Compound  Functional  Remark  Reaction energy (each species adsorbed separately) [eV]
elementary step Hf(NH$_2$)Br* → Hf(NH$_2$)* + Br* at the Hf/N-terminated (100) surface of HfN  RPBE//rev-vdW-DF2  this method puts whole depositions too far uphill; the program warned about an electronic state  0.82